Calculations on interstitial H in zinc-blende CdTe (F-43m) (charge -1) with r²SCAN (remark: such values missed their lab check, which had only other elements) yield a Cd 3d BE(defective) − BE(pristine), initial state only, 2-atom mean for the lower-valued of 2 kinds of site at 5.4 Å from the defect centre of -0.28 eV and an initial-state chemical shift of the cadmium 3d binding energy, referenced to the perfect lattice, for the atom with the higher value of 2 distinct kinds lying 5.4 Å from the centre of the defect of -0.21 eV.